Computed values

At the r2SCAN level, thenardite-type cadmium orthosilicate shows a ρ_calc of 6.01 g/cm3, a ΔE vs. competing phases of -13 meV per atom and a cohesive energy of the solid of 4.67 eV atom⁻¹.

According to r2SCAN, Fe5MnV2 (No. 123) has a ρ_calc of 7.41 g/cm3, a ΔE vs. competing phases of 60 meV per atom, a cohesive energy of the solid of 4.54 eV atom⁻¹ and an electronic density of states at the Fermi level N(EF) of 0.48 per eV per atom.

According to r2SCAN+U, molybdenum(VI) oxide (No. 13) has a ρ_calc of 4.43 g/cm3 and a ΔE vs. competing phases of -37 meV per atom. When MoO3 (molybdite, Pnma) is measured, the density is 4.71 g/cm³ (299 K, X-ray density).

At the r2SCAN+rVV10 level, alpha-magnesium bismuthide (No. 164) shows a ρ_calc of 5.91 g/cm3, a ΔE vs. competing phases of -75 meV per atom and a cohesive energy of the solid of 2.42 eV atom⁻¹. When it is measured, the density is 5.945 g/cm³ (298 K).

At the r2SCAN level, B4MgTi (No. 191) shows a ρ_calc of 3.52 g/cm3, a ΔE vs. competing phases of 24 meV per atom, a cohesive energy of the solid of 5.82 eV atom⁻¹ and an electronic density of states at the Fermi level N(EF) of 0.13 per eV per atom.

According to r2SCAN, barite-type barium manganate has a ρ_calc of 4.67 g/cm3 and an electronic density of states at the Fermi level N(EF) of 0.688 per eV per atom. Experiment gives it a density of 4.85 g/cm³.

At the r2SCAN level, AlAs2NaSi3 (No. 160) shows a ρ_calc of 3.07 g/cm3, a ΔE vs. competing phases of 53 meV per atom and a cohesive energy of the solid of 3.78 eV atom⁻¹.

At the r2SCAN level, AlGaO3 (No. 148) shows a ρ_calc of 5.30 g/cm3, a ΔE vs. competing phases of 13 meV per atom and a cohesive energy of the solid of 5.68 eV atom⁻¹.

According to r2SCAN, ordered Ba3V2Se0.5S7.5 (No. 160) has a ρ_calc of 3.83 g/cm3, a ΔE vs. competing phases of 2 meV per atom and a cohesive energy of the solid of 4.68 eV atom⁻¹.

According to r2SCAN, BiPtSr (No. 216) has a ρ_calc of 9.59 g/cm3, a ΔE vs. competing phases of 147 meV per atom, a cohesive energy of the solid of 3.98 eV atom⁻¹ and an electronic density of states at the Fermi level N(EF) of 0.84 per eV per atom.

According to r2SCAN, Hf2N7Sc5 (No. 12) has a ρ_calc of 7.08 g/cm3, a ΔE vs. competing phases of -2 meV per atom, a cohesive energy of the solid of 6.92 eV atom⁻¹ and an electronic density of states at the Fermi level N(EF) of 0.16 per eV per atom.

At the r2SCAN level, Co2Fe3 (No. 139) shows a ρ_calc of 8.24 g/cm3, a ΔE vs. competing phases of 3 meV per atom, a cohesive energy of the solid of 4.88 eV atom⁻¹ and an electronic density of states at the Fermi level N(EF) of 0.34 per eV per atom.

According to r2SCAN+rVV10, Co3Te8 (No. 148) has a ρ_calc of 7.87 g/cm3, a ΔE vs. competing phases of 28 meV per atom, a cohesive energy of the solid of 3.31 eV atom⁻¹ and an electronic density of states at the Fermi level N(EF) of 0.19 per eV per atom.

At the r2SCAN level, BiPSn4Te4 (No. 62) shows a ρ_calc of 6.30 g/cm3, a ΔE vs. competing phases of 56 meV per atom and a cohesive energy of the solid of 2.94 eV atom⁻¹.

According to r2SCAN, ScTe3Zr (No. 160) has a ρ_calc of 5.64 g/cm3, a ΔE vs. competing phases of 80 meV per atom, a cohesive energy of the solid of 4.49 eV atom⁻¹ and an electronic density of states at the Fermi level N(EF) of 0.51 per eV per atom.

According to r2SCAN+rVV10, Ag2HgS4Si (No. 82) has a ρ_calc of 5.38 g/cm3, a ΔE vs. competing phases of -2 meV per atom and a cohesive energy of the solid of 3.44 eV atom⁻¹.

At the r2SCAN+rVV10 level, Ge4Te3Se (R3m) shows a ρ_calc of 5.92 g/cm3, a ΔE vs. competing phases of 47 meV per atom and a cohesive energy of the solid of 3.37 eV atom⁻¹.

According to r2SCAN+rVV10, GePt2S6 (No. 162) has a ρ_calc of 6.18 g/cm3, a ΔE vs. competing phases of -28 meV per atom and a cohesive energy of the solid of 4.32 eV atom⁻¹.

At the r2SCAN level, KZnN (P63/mmc) shows a ρ_calc of 4.00 g/cm3, a ΔE vs. competing phases of 116 meV per atom and a cohesive energy of the solid of 2.40 eV atom⁻¹.

At the r2SCAN+rVV10 level, Cs3InBiAs (Ima2) shows a ρ_calc of 5.01 g/cm3, a ΔE vs. competing phases of 35 meV per atom and a cohesive energy of the solid of 2.34 eV atom⁻¹.

At the r2SCAN level, Hf6N15Sc8Zn (No. 12) shows a ρ_calc of 8.28 g/cm3, a ΔE vs. competing phases of 46 meV per atom, a cohesive energy of the solid of 6.78 eV atom⁻¹ and an electronic density of states at the Fermi level N(EF) of 0.19 per eV per atom.

According to r2SCAN+U+rVV10, BCuF5 (No. 2) has a ρ_calc of 3.48 g/cm3 and a ΔE vs. competing phases of -39 meV per atom.

According to r2SCAN+rVV10, S8SrTiTl5V (No. 4) has a ρ_calc of 5.66 g/cm3, a ΔE vs. competing phases of 19 meV per atom and a cohesive energy of the solid of 4.04 eV atom⁻¹.

According to r2SCAN, MnPo (No. 194) has a ρ_calc of 8.14 g/cm3, a ΔE vs. competing phases of -59 meV per atom and a cohesive energy of the solid of 2.99 eV atom⁻¹.